[r²SCAN, of the electrons alone, at long wavelengths] vanadium dioxide fluoride [Pna21, #33]: linear birefringence = 0.478, real part of the refractive index = 2.261
[r²SCAN+rVV10] Cs2WO4 [Pnma]: V/N = 23 Å3/atom
[phonons alone in r²SCAN, at 300 K] SrPd2As2 [I4/mmm, #139]: r2SCAN electron mean free path at 300 K = 5.4 nm
[r2SCAN] RhIrO4 [I41md, #109]: V/N = 10 Å3/atom